First-principles data

LDA gives Ca₅Hf₄O₁₃ (Cmc2₁, orthorhombic) (remark: not checked against measurements) a static dielectric constant (at 0 K) of 23.4.